Computed values

r2SCAN+rVV10 gives MgHg3 (Pm-3m) a density of states within about 0.2 eV of the Fermi energy of 0.338 states/eV per atom and an average Fermi velocity of 11.68 10⁵ m/s.
r2SCAN+rVV10 predicts that Ga2NP (P-6m2) (remark: doubtful) has a density of states within about 0.2 eV of the Fermi energy of 0.037 states/eV per atom.
DFT (PBE) gives WAlN2 (P3m1) a density of states within about 0.2 eV of the Fermi energy of 0.683 states/eV per atom, an average Fermi velocity of 2.369 10⁵ m/s, a direction-averaged ωp of 3.357 eV, a free-carrier plasma energy in the ab plane of 3.133 eV, a c-axis unscreened plasma energy of 3.763 eV and a (ρλ)_avg over directions of 12.00 10⁻¹⁶ Ω m².
DFT-LDA predicts that Be5Hf (P6/mmm) (+4.5% shear strain between [1-100] and [0001]) has a density of states within about 0.2 eV of the Fermi energy of 0.229 states/eV per atom, a strain energy Es of 10.72 meV atom⁻¹ and a shear stress component of 7.861 GPa.